4H-silicon carbide, iridium-for-carbon substitution, 4H polytype, quasi-cubic (k) C site, charge +1, no free-carrier scattering, 1e20 defects/cm³ / PBEsol (partly with r²SCAN force constants) + T-matrix and Boltzmann transport (remark: the same calculation in r2SCAN missed its lab check on dopants that give free carriers; the defect's scattering is probably a little low; from a small supercell, whose images affect the defect strongly) / mean defect-induced phonon scattering rate at 2 THz: 400 ns⁻¹ / mean defect-induced phonon scattering rate at 3 THz: 190 ns⁻¹ / mean defect-induced phonon scattering rate at 4 THz: 32 ns⁻¹ / mean defect-induced phonon scattering rate at 6 THz: 39 ns⁻¹ / mean defect-induced phonon scattering rate at 8 THz: 110 ns⁻¹ / mean defect-induced phonon scattering rate at 12 THz: 110 ns⁻¹
AlN (P63mc), Si on N's site at the inversion domain boundary of the type IDB* on (10-10), charge -1 / DFT-r2SCAN / net atomic charge of Si from Bader analysis, site nearest the fault plane: -2.88 e / nearest-neighbor distance of Si on the site nearest the fault plane: 2.177 Å / Bader charge on Si in the bulk-like region far from the fault: -2.84 e / dNN(Si) far from the fault: 2.189 Å
bare TiN(100) surface versus an amorphous SiO₂ surface with 4.1 OH per nm², initial uptake of (1-ethyl-1,4-cyclohexadiene)(ethylbenzene)ruthenium after the inhibitor acetylacetone (enol) (100 Pa; a layer with a one-molecule gap in each cell wherever it stays), precursor at 10 Pa / transition-state theory on rev-vdW-DF2//r²SCAN+rVV10 (no better than guessing on published processes) (remark: this method missed its lab check on sticking probabilities; first steps on ideal surfaces, not a film's selectivity; one patch of a glass that a learned potential made; the limits are for a further step that takes 1 s or no time; the reference surface relaxed to a lower form; the slab has a lower form; this approach missed its lab check on selectivity; uptake on SiO2 is rough; uptake on TiN(100) is rough) / lower bound on log₁₀(r_TiN(100)/r_SiO₂) at 150 °C: -27.7 / lower bound on log₁₀(r_TiN(100)/r_SiO₂) at 250 °C: -22.4 / lower bound on log₁₀(r_TiN(100)/r_SiO₂) at 350 °C: -18.7 / upper estimate of the log10 relative uptake rate, TiN (100) versus SiO₂, at 150 °C: -21.6 / upper estimate of the log10 relative uptake rate, TiN (100) versus SiO₂, at 250 °C: -14.6 / upper estimate of the log10 relative uptake rate, TiN (100) versus SiO₂, at 350 °C: -11.5
amorphous In-Ga-Zn oxide (In:Ga:Zn = 2:1:2), O atom (bonded to 1 Ga and 3 Zn; 3.88 Å from the defect) at interstitial H (charge -1; as a hydroxyl; nearest metals Ga at 2.4 Å, Zn at 2.4 Å, Zn at 2.6 Å, Zn at 2.7 Å and Zn at 2.9 Å) / HSE06 on r²SCAN geometries (remark: such values missed their lab check; a learned potential made the glass; metals trap two of the electrons, and in HSE06 such forms are almost never as stable as charge +1; includes a lasting rearrangement of the glass) / electric quadrupole coupling constant C_Q of the O-17 nucleus: 1.45 MHz
dissociative electron attachment to gas-phase CoOI yielding O⁻ and CoI / r²SCAN-D4//ωB97X-D3(BJ) (remark: not checked against measurements) / thermochemical threshold Eth(0 K): 3.24 eV
gaseous Zr(OEt)4, name: tetraethoxozirconium / PBE0-D3(BJ)//ωB97X-D3(BJ) (remark: not checked against measurements) / IE_v: 8.81 eV / adiabatic ionization energy (AIE): 8.53 eV
zincblende GeSi (F-43m, cubic), nitrogen-for-germanium substitution, ordered model, neutral, 1 unpaired electron, N relaxed off the site / HSE06 (partly with r²SCAN force constants) + T-matrix and Boltzmann transport (remark: the same calculation in r2SCAN missed its lab check; leaves out scattering by the defect's spin or reorientation; from a small supercell, whose images affect the defect strongly; the real, disordered material conducts heat much less well) / n_defect for a 10% reduction in κL at room temperature: 3.6e+18 cm^-3 / n_defect for a 50% reduction in κL at room temperature: 4.6e+19 cm^-3
θ-alumina, gallium in an interstitial position, in the lowest form on its migration path / DFT-r2SCAN (remark: a rival form or path lies close; not checked against measurements) / relaxation volume in charge state +1 with the Fermi level at the valence band maximum: 21.9 Å³ / relaxation volume for q = +1, EF at the CBM: 29.1 Å³